First-principles data

| Formula | Space group | System | Theory | Result |
|---|---|---|---|---|
| ordered Hg0.5Zn0.5Te(001) slab | I-42d, tetragonal | outermost layer Zn (out of HgZn), subsurface 2 Te and, on the other side, outermost layer Hg (out of HgZn), subsurface 2 Te | r2SCAN+rVV10 | γ_avg 0.39 J/m^2; mean direction-averaged surface stress (tensile positive) 0.2 N/m |
| Ca2NiRhSn4(001) slab | Amm2, orthorhombic | outermost layer Ca, subsurface 2 Sn and Ni and, on the other side, outermost layer Ca, subsurface 2 Sn and Rh | r2SCAN | γ_avg 0.67 J/m^2; mean direction-averaged surface stress (tensile positive) 0.5 N/m |
| Th2S5 | Pbcn | O on S's site, site 4c at 0 0.75 0.25, in the growth that favours it most | r2SCAN with HSE06 band edges | defect formation energy E^f for a mid-gap Fermi level 1.79 eV |
| Y4RhPd3(011) slab | Pmm2, orthorhombic | outermost layer Y, subsurface Pd and Rh and, on the other side, outermost layer Y, subsurface Pd, Pd, Y and Y | r2SCAN | γ_avg 1.43 J/m^2; mean direction-averaged surface stress (tensile positive) 0.3 N/m |